Computed values

Within r²SCAN+rVV10, a surface O atom (bonded to 3 Al; 3.0 Å below the adsorbate-free surface's top heavy atom) beside intact adsorbed Si(nPr)Cl3 on a-Al2O3 functionalized with OH at 7.2 groups/nm² (coverage 0.90 per nm²) (remark: one small patch, and a learned potential made the glass; the surface is metastable, as it has a lower form; at best metastable, as a reacted form is lower; a bond of the surface opens) is found to have a shortest bond length O-Al of 1.75 Å and a longest bond length O-Al of 1.85 Å.